Computed values

r2SCAN meta-GGA run on Ta2PdGa3 [P63/mmc] finished: Ta 5d projected DOS at the Fermi level (states/eV per Ta atom) = 0.62, Pd 4d projected DOS at the Fermi level (states/eV per Pd atom) = 0.21, Ga 4s projected DOS at the Fermi level (states/eV per Ga atom) = 0.010, Ga 4p projected DOS at the Fermi level (states/eV per Ga atom) = 0.11
r2SCAN meta-GGA run on YCoRu2Ga4 [R-3m] finished: Y 4d projected DOS at the Fermi level (states/eV per Y atom) = 0.61, Co 3d projected DOS at the Fermi level (states/eV per Co atom) = 0.68, Ru 4d projected DOS at the Fermi level (states/eV per Ru atom) = 0.79, Ga 4s projected DOS at the Fermi level (states/eV per Ga atom) = 0.030, Ga 4p projected DOS at the Fermi level (states/eV per Ga atom) = 0.20